DFT results

Within r2SCAN+rVV10, antipolar orthorhombic (Pbca) ZrO2 with Ce on 6.25% of the cation sites (clamped to the polar phase's (001) plane at -1% biaxial strain, in its own lowest orientation, one quasi-random Zr30Ce2O64 cell) is found to have an effective coordination number (ECN) of Ce of 6.8, an average bond length of Ce of 2.260 Å, an effective coordination number (ECN) of Zr of 6.8, an average bond length of Zr of 2.146 Å, an effective coordination number (ECN) of O of 3.4 and an average bond length of O of 2.149 Å.
cerium-doped o-HfO2 (Pbcn), dopant content 6.25% of cation sites (Hf30Ce2O64 SQS supercell, one configuration, matched to the polar phase's (001) plane at +2% biaxial strain, own lowest-energy orientation) was studied in r2SCAN+rVV10, where its effective coordination number (ECN) of Ce equals 5.9, its average bond length of Ce equals 2.259 Å, its effective coordination number (ECN) of Hf equals 5.9, its average bond length of Hf equals 2.110 Å, its effective coordination number (ECN) of O equals 2.9 and its average bond length of O equals 2.116 Å.